Simulation summary

Cd2ZnCl6, sheet, +3.6% biaxial strain in its plane by WC → conduction band minimum below the vacuum level 4.00 eV
PtZrS4, sheet, on the lattice of HfZrS4 by r2SCAN+rVV10 → harmonic mean of the directional hole effective masses 0.720 m₀
MgZn5O6 (P31m), -0.75% biaxial strain in the (0001) plane by rigid-ion Morse (force field) → V/N 11.6 Å3/atom
HfSSe, 2D slab, in-plane εxx = εyy = +0.8% by HSE06@PBE → conduction band minimum below the vacuum level 4.59 eV